Simulation summary

[HSE06] CoAlSb2Se6 [#26]: theoretical E_g = 1.17 eV
[PBE] RhPS [#31]: theoretical E_g = 0.44 eV